Computed values

- Ru₂WSi, (110)-cut slab, about 8 Å thick (on the ordered crystal's own axes), with Fe for the outermost Ru: optPBE-vdW density of states within about 0.2 eV of the Fermi energy 0.905 states/eV per atom, spin polarization ratio near the Fermi energy -35.96 %, maximum spin magnetic moment on a single atom 1.496 μ_B
- Sc₃AsTe₃ (P2₁/m, #11), substitutional Sb on the As site (SbAs), 1 in 4: MACE-MPA-0 (machine-learned potential) ΔE_sub 0.93 eV